{"formula": "bare (11-20) face of 4H-SiC", "case": "C atom (in CH3; bonded to 3 H, and to Si of the surface) of reacted InMe3 (split into CH3In (on C and Si), CH3 (on Si) and CH3 (on C)), coverage 0.93 per nm²", "xc": "r2SCAN+rVV10", "remark": "other products may be lower", "interatomic distance between bonded C and H atoms [Å]": 1.09, "adsorbate–substrate bond distance d(C–Si) [Å]": 1.89, "height relative to the topmost heavy atom of the surface before adsorption [Å]": 1.7}
{"formula": "α-cristobalite SiO2(101) with a single-silanol density of 4.9 nm⁻²", "case": "band of the O-H stretch of weakly hydrogen-bonded OH bonded to Si (one mode per cell) at the reacting site after the step O-H* + Mo(NMe2)4 → O-Mo(NMe2)3* + HNMe2, 1.6 nm² cell", "xc": "rev-vdW-DF2", "remark": "not checked against measurements; the product may have lower forms", "infrared band strength per cell for out-of-plane polarisation [km/mol]": 0.0}
{"formula": "interstitial O in non-crystalline Ga-Zn oxide of metal ratio Ga:Zn = 1:2", "case": "mean over sites", "xc": "HSE06 (relaxed in HSE06)", "remark": "a learned potential made the glass; not checked against measurements; it may sooner change its charge at most sites; a lower hop is often missed", "lowest single-hop barrier (charge 0, the O-O bond passes to another pair of O) [eV]": 1.49}
{"formula": "ZnInGaO4", "sg": "R3m", "case": "Hf on Zn's site, ordered model, charge +2, no free-carrier scattering, 1e20 defects/cm³", "xc": "r2SCAN + T-matrix and Boltzmann transport", "remark": "this method missed its lab check on dopants that give free carriers; the defect's scattering is probably a little low; the real, disordered material conducts heat much less well", "mode-averaged phonon-defect scattering rate at 0.5 THz with only the interatomic force constants (IFCs) perturbed [ns⁻¹]": 0.0073, "mode-averaged phonon-defect scattering rate at 2 THz with only the interatomic force constants (IFCs) perturbed [ns⁻¹]": 6.7}
{"formula": "bare InP(110)", "case": "O atom (bonded to P of the surface) of reacted N2O (split into N2 (with no bond to the surface) and O (on P)), coverage 0.68 per nm²", "xc": "r2SCAN ΔSCF on r2SCAN+rVV10 geometries", "remark": "its lab check passed, but had no case like this; other products may be lower", "binding energy E_b of the oxygen 1s level with respect to the vacuum level of the surface without adsorbates (calibrated to one measured line) [eV]": 534.07}
{"formula": "hydroxylated wurtzite ZnO(0001) with a bridging OH density of 5.6 × 10¹⁴ cm⁻²", "case": "N atom (in C8H24N4Ta; bonded to 2 C and Ta; N-C 1.44 to 1.46 Å, N-Ta 2.10 Å; one of 2 alike) of the adsorbed product of the step O-H* + Ta(NMe2)5 → O-Ta(NMe2)4* + HNMe2, coverage 0.92 per nm²", "xc": "r2SCAN ΔSCF on r2SCAN+rVV10 geometries", "remark": "its lab check passed, but had no case like this; the slab has an unscreened polarization field; the slab's own field lowers the top's lines by roughly 0.2 eV against the substrate's; the product may have lower forms", "binding energy E_b of the nitrogen 1s level with respect to the vacuum level of the surface without adsorbates (calibrated to one measured line) [eV]": 400.26}
{"formula": "conversion of adsorbed N2H4 and adsorbed fluorine into adsorbed NH2NH and adsorbed HF on Pt(111)", "xc": "harmonic transition-state theory on r2SCAN+rVV10//rev-vdW-DF2", "remark": "the same calculation in rev-vdW-DF2 missed its lab check on barriers", "common logarithm of the rate constant of the back reaction in s⁻¹ per site, at 300 °C and unit coverages": 7.0}
{"formula": "excess boron atom in a-Ta2N", "case": "in one cell, at the highest saddle of the easiest endless path, with nearby atoms N 2.13, Ta 2.15, Ta 2.19, Ta 2.26, Ta 2.31, Ta 2.63 Å away, without zero-point energy", "xc": "RPBE on rescaled r2SCAN geometries", "remark": "not checked against measurements; a site's energy may be too low, if the glass itself settled; a most stable site has a host atom moved to another place, and a lower one may have been missed; for H in metallic glasses such barriers are mostly above the measured ones; a learned potential made the glass", "activation energy for diffusion [eV]": 3.59}
{"formula": "Ge DB with Ge_2O backbonding near the HfO2/Ge(001) interface", "case": "0.4 Å into the Ge from interface 2, the lower (001) face of Ge against HfO2, total charge 0, reaction: Ge-H → bare Ge + H in a nearby bond", "xc": "HISS", "remark": "one path at one site in one model; not checked against measurements", "reaction energy (negative = exothermic) [eV]": 1.42}
{"formula": "amorphous HfO2 with 6.7 OH per nm²", "case": "C atom (bonded to 2 H and 2 C; one of 2 alike) of intact adsorbed BuOH, coverage 0.84 per nm²", "xc": "PBEsol ΔSCF on r2SCAN+rVV10 geometries", "remark": "not checked against measurements; one small patch, and a learned potential made the glass", "core-level C 1s binding-energy shift (relative to C bonded to 2 H and 2 C in gaseous BuOH, a mean over 2 such atoms) [eV]": -0.93}
{"formula": "ZnMgSe2", "sg": "No. 115", "case": "Zr atom occupying a Zn lattice site (Zr_Zn), an ordered alloy", "xc": "DD-RSH-CAM", "remark": "less sure for a partly filled d or f shell", "(2+/+) level relative to the valence band maximum [eV]": 1.90, "(2+/+) level's depth below the conduction band minimum [eV]": 1.85, "(+/0) level relative to the valence band maximum [eV]": 3.01, "(+/0) level's depth below the conduction band minimum [eV]": 0.74}
{"formula": "ZrHfO4", "sg": "No. 7", "case": "Mg–La complex (Mg_Hf–La_Hf), an ordered alloy, in its lowest form at each charge", "xc": "DD-r2SCAN", "remark": "not checked against measurements", "minimum eigenvalue of the elastic dipole tensor P(q = -1), electron chemical potential at the VBM (positive for a defect that expands the host) [eV]": 4.4, "elastic dipole tensor, middle principal component, q = -1, E_F at VBM, positive if the defect expands the lattice [eV]": 23.0, "maximum eigenvalue of the elastic dipole tensor P_ij for q = -1 and E_F = E_VBM (positive = expansive) [eV]": 26.5}
{"formula": "gaseous SnH3(NiPr2)", "case": "name: (diisopropylamido)trihydridotin", "xc": "G0W0@ωB97X-D3(BJ)//ωB97X-D3(BJ)", "remark": "not checked against measurements", "vertical ionization energy from occupied level 14 (counted from the HOMO, degenerate levels as one) [eV]": 16.3, "vertical ionization energy from occupied level 15 (counted from the HOMO, degenerate levels as one) [eV]": 16.4, "vertical ionization energy from occupied level 16 (counted from the HOMO, degenerate levels as one) [eV]": 18.9, "vertical ionization energy from occupied level 17 (counted from the HOMO, degenerate levels as one) [eV]": 19.3, "vertical ionization energy from occupied level 18 (counted from the HOMO, degenerate levels as one) [eV]": 22.3, "vertical ionization energy from occupied level 19 (counted from the HOMO, degenerate levels as one) [eV]": 23.0}
{"formula": "Mn on Zr's site in free-standing monolayer 1T-ZrSe2", "xc": "dielectric-dependent range-separated hybrid r2SCAN", "remark": "the defect holds the carrier little better than the perfect sheet does; such values missed their lab check", "(2+/0) level relative to the valence band maximum [eV]": -0.14, "(2+/0) level's depth below the conduction band minimum [eV]": 1.96, "defect level ε(+2/0) with respect to the vacuum level [eV]": -6.64}
{"formula": "CH3CH(CH2)CH3 loss from adsorbed Al(CH3CH(CH2)CH3)(EtCp) to give Al(EtCp)* + CH3CH(CH2)CH3* on Al/Ru-terminated RuAl(110)", "xc": "harmonic transition-state theory on rev-vdW-DF2", "remark": "this method missed its lab check on barriers; an adsorbate's ring lies on the surface, and has nearly left its metal", "log₁₀ of the forward rate constant k_f (s⁻¹) at 200 °C": 6.2, "log₁₀ of the forward rate constant k_f (s⁻¹) at 300 °C": 7.3, "log₁₀ of the forward rate constant k_f (s⁻¹) at 400 °C": 8.0}
{"formula": "bare zinc-blende ZnS(110)", "case": "Si atom (bonded to N and 3 C) of intact adsorbed SiMe3(NMe2), coverage 0.82 per nm²", "xc": "r2SCAN+rVV10", "interatomic distance between bonded Si and N atoms [Å]": 1.82, "minimum Si–C bond length [Å]": 1.86, "max. Si-C bond distance [Å]": 1.87, "height relative to the topmost heavy atom of the surface before adsorption [Å]": 3.3}
{"formula": "gas-phase reaction [ZnHMe]2 → 2 ZnHMe", "xc": "a collision-limit estimate on ωB97M-V//PBE0-D3(BJ)", "remark": "not checked against measurements", "log10 of the upper limit to the high-pressure-limit rate constant (s⁻¹) at 200 °C": 12.4}
{"formula": "non-crystalline Ga-Zn oxide of metal composition Ga:Zn = 5:1", "case": "O atom (bonded to 3 Ga at 1.84 to 2.05 Å), defect-free, quenched sample 8", "xc": "LAK on r2SCAN geometries", "remark": "such values missed their lab check; a learned potential made the glass", "C_Q(¹⁷O) [MHz]": 4.76}
{"formula": "atomic silicon adsorbed on the Si-terminated (110) surface of TiSi2 in the C49 structure", "case": "top atoms shifted to the lowest form found in the cut's own cell", "xc": "RPBE", "remark": "the same calculation in r2SCAN missed its lab check on pure metals' adatoms; its lowest form is Si vacancy plus 2 × Si adatom; a lower path may exist; may depend on the cell's size; uses lower magnetic states in which it wasn't relaxed; this form of the face wouldn't be stable in equilibrium", "E_m∥, migration barrier in the [001] direction [eV]": 0.83, "diffusion barrier along [001] measured from the lowest-energy metastable state on the pathway [eV]": 0.38, "saddle-point energy for hopping along [001], referenced to the unreconstructed defect [eV]": 0.70, "diffusion barrier E_m perpendicular to [001] [eV]": 1.10, "ΔE_mig (⊥ [001], relative to lowest metastable state on path) [eV]": 1.01, "relative saddle energy (path ⊥ [001], unreconstructed defect taken as zero) [eV]": 0.97}
{"formula": "RhAl", "sg": "Pm-3m", "case": "Br migration by the interstitial mechanism", "xc": "PBEsol on rescaled r2SCAN geometries", "remark": "not checked against measurements; the small cell strains the interstitial, raising its energy; the small cell strains the saddle, raising its energy", "classical energy barrier to three-dimensional migration (no ZPE) [eV]": 0.69, "3D diffusion barrier with r2SCAN zero-point correction [eV]": 0.68}
{"formula": "amorphous SiOₓ with x = 1.75 (modelled as Si40O70)", "case": "reaction Si-O + H2 → Si-H + H-O of one molecule with one Si-O bond, at one 1.63 Å bond picked as typical, with the attacked Si bonded to 3 O and 1 Si, and the leaving O to 2 Si at an angle of 144° to the bond", "xc": "transition-state theory on r2SCAN+rVV10", "remark": "not checked against measurements; the glass is a bond-switching model; may be several orders of magnitude too high; no tunnelling or back reaction", "log₁₀ k (k in s⁻¹, from the reactant complex, 25 °C)": -42.1, "log₁₀ of the pseudo-first-order rate constant per bond in s⁻¹, in equilibrium with gas at 1 bar and 25 °C": -43.7}
{"formula": "amorphous In-Zn oxide (In:Zn = 1:1)", "case": "In atom (bonded to 5 O; 3.32 Å from the defect) at an O vacancy holding one H (charge -1; as H on metal; the missing O was bonded to 1 In and 3 Zn; nearest metals Zn at 2.2 Å, Zn at 2.2 Å, Zn at 2.2 Å, In at 2.3 Å and Zn at 2.7 Å)", "xc": "HSE06 on r2SCAN geometries", "remark": "such values missed their lab check, which had only other elements; a learned potential made the glass; it may ionize in a larger cell; metals trap two of the electrons, and in HSE06 such forms are almost never as stable as charge +1; the sign means little, as η is near 1", "¹¹⁵In C_Q [MHz]": -128}
{"formula": "MoI4* dissociation into MoI3* and I* on the Si-terminated (112) surface of tetragonal MoSi2 with 19.4 preadsorbed Mo atoms per nm²", "case": "1.24 nm² cell", "xc": "optB88-vdW//rev-vdW-DF2", "remark": "the same calculation in rev-vdW-DF2 missed its lab check on clean surfaces' barriers; the surface itself rearranges; the layer rearranges into a lower form than its reference; an adsorbed state may be short-lived; it may split as it lands; the barrier may be too high, as the path starts above the reactants' lowest state; only an estimate, as no saddle converged; further bonds break past the saddle", "reaction barrier measured from the adsorbed reactant [eV]": 0.55}
{"formula": "TiSi", "sg": "Pnma", "case": "free-standing 1.36 nm diameter [010] nanowire, 36 atoms per repeat, as Ti18Si18", "xc": "RPBE on rescaled r2SCAN geometries", "remark": "functionals differ widely on its moments", "max. site magnetic moment [Bohr magnetons]": 0.61, "minimum atomic magnetic moment m_min (negative when opposite to the largest moment) [Bohr magnetons]": -0.03, "net magnetic moment per 36-atom cell (sum of atomic moments) [Bohr magnetons]": 2.89}